Q: What does HSE06-D3(BJ)//r²SCAN+rVV10 give for the etch step (*O)SiF3 + H2S(g) → *OH + SiF3(SH)(g) (H2S breaking the last Si-O back bond; once the site has reacted with 2 HF) on SiO2 (amorphous, OH surface density 4.1/nm²) (Si site with initial Si-F bond lengths of 1.56, 1.57 and 1.57 Å and Si-O of 1.60 Å, cleavage of the 1.60 Å bond, 1.45 nm² surface cell) (remark: r2SCAN+rVV10 missed its lab check on barriers; one patch of a glass that a learned potential made; one site of one small amorphous model; the surface is metastable, as it has a lower form)?
A: The intrinsic activation barrier (referenced to the adsorbed reactants) is 1.57 eV, the transition-state energy minus the sum of the isolated reactant energies is 1.12 eV and the reverse activation energy relative to the adsorbed products is 0.76 eV.

Q: What does ωB97M-V//r²SCAN+rVV10 with a CCSD(T) cluster correction give for the reaction BH3(g) + H* → BH2* + H2(g) (exchange with a surface group; the two bonds swap partners) at a surface Si atom on Si(110) surface covered with adsorbed hydrogen (in-plane supercell area 1.25 nm²) (remark: not checked against measurements; a higher saddle may lie on the way; no saddle was found)?
A: The transition-state energy relative to the adsorbed state is 0.73 eV.